{"formula": "SiGe", "sg": "P3m1", "xc": "DFT-PBE", "ΔH_f [eV per atom]": 0.0}
{"formula": "Se", "sg": "P21/c", "case": "-0.5% biaxial strain in the (001) plane", "xc": "rev-vdW-DF2", "calculated minimum direct band gap [eV]": 0.989, "observed": "unstrained Se (β, P21/c): band gap = 1.74 eV"}
{"formula": "C15 ZrMn2", "case": "NM calculation", "xc": "AM05", "remark": "doubtful: it includes the strain energy of another functional's geometry", "energy relative to the FM-initialized state [meV per Mn atom]": 17.56}
{"formula": "CdSn3Cu2O6", "sg": "P4mm", "xc": "MACE-MPA-0 (machine-learned potential)", "remark": "doubtful: it includes the strain energy of another functional's geometry", "ΔH_f [eV per atom]": -1.0}
{"formula": "Na2LiClBr2", "sg": "P3m1", "xc": "GW (G₀W₀@LDA)", "calculated VBM–CBM gap [eV]": 6.6}
{"formula": "AlP2N3", "sg": "C2/m", "xc": "PET-OMAD-S (machine-learned potential)", "remark": "doubtful: it includes the strain energy of another functional's geometry", "ΔH_f [eV per atom]": -0.3}
{"formula": "GeS", "sg": "F-43m", "xc": "DFT-PBE", "remark": "doubtful: it includes the strain energy of another functional's geometry", "total energy with respect to the Pnma structure [meV per atom]": 304.8}
{"formula": "WMo3S8", "sg": "Pmm2", "case": "-1% isotropic strain within the (010) plane", "xc": "PBE+D3(BJ)", "harmonic mean of the directional hole effective masses [m_e]": 0.733, "ΔE vs. the undeformed cell [meV per atom]": 3.184, "average of the two in-plane principal stresses (tension taken as positive) [GPa]": -2.882}